compound & system & theory & remark & result \\
\hline
Si(100)-(2×1), with one F on each dimer atom & etch step (*O)2(*SiF)SiF + HF(g) → (*O)(*SiF)SiF2 + *OH (HF breaking the Si-O back bond; O inserted in two of its back bonds), 1.18 nm² cell & rev-vdW-DF2//r2SCAN+rVV10 & r2SCAN+rVV10 missed its lab check on barriers & forward barrier from the adsorbed state 0.74 eV; saddle-point energy relative to the separated-reactant asymptote 0.44 eV; E$_{a}$,rev 1.02 eV; overall barrier height (largest energy of any state relative to any preceding state) 0.74 eV \\
non-crystalline SiO$_{2}$ with 4.1 surface OH groups per square nanometer & reaction triazole → C2H2N3* + H* (by N-H scission, opening one of the surface's Si-O bonds; triazole = 1,2,4-triazole), supercell area of 1.45 nm² & HSE06-D3(BJ)//r2SCAN+rVV10 & r2SCAN+rVV10 missed its lab check on barriers; one patch of a glass that a learned potential made; the slab has a lower form & activation energy E$_{a}$ referenced to the adsorbed state 1.55 eV; ΔE‡ relative to the separated reactants 0.32 eV \\
otherwise clean Si(001)-2×1, with its top three layers of Ge & reaction Cl* + H* → HCl(g) (recombinative desorption) at neighbouring atoms of two dimers in one row (Ge-Cl and Ge-H), 2.36 nm² cell & RPBE//r2SCAN+rVV10 & r2SCAN+rVV10 missed its lab check on barriers; a state with two lone dangling bonds may have a lower, spin-polarized form & activation energy E$_{a}$ 1.06 eV; overall reaction barrier, maximum energy rise from any state to a subsequent state, including product desorption 1.06 eV \\
non-crystalline Si$_{3}$N$_{4}$ with surface concentrations [NH$_{2}$] = 4.3 nm⁻² and [NH] = 4.3 nm⁻² & etch step (*N)2(*NH)SiF + H2O(g) → (*N)(*NH)SiF(OH) + *NH (H2O breaking the Si-N back bond (to *N)), at the silicon atom that originally has one 1.61 Å Si-F bond and 1.70, 1.78 and 1.82 Å Si-N bonds, losing the 1.82 Å bond, 1.16 nm² per cell & HSE06-D3(BJ)//r2SCAN+rVV10 & r2SCAN+rVV10 missed its lab check on barriers; its edge-sharing tetrahedra may be unusually reactive; one patch of a glass that a learned potential made; one site of one small amorphous model; the surface is metastable, as it has a lower form & forward barrier from the adsorbed state 1.43 eV; saddle-point energy relative to the separated-reactant asymptote 0.73 eV; E$_{a}$,rev 2.68 eV \\